Simulation summary

## BaMgC2N4 (space group R-3m)
WC results
remark: doubtful
harmonic mean of the directional hole effective masses: 0.989 m_0

## CsHSe (space group P21/m)
DFT (PBEsol) results
harmonic mean of the directional hole effective masses: 0.891 m_0